Within HSE, the (11-20) face of AlBN2 (R3m) (4.3 Å film) is found to have an E_vac − E_VBM of 5.5 eV. The (11-20) face of AgAlSe2 (P3m1) (3.7 Å film) was studied in HSE, where its E_vac − E_VBM equals 6.5 eV.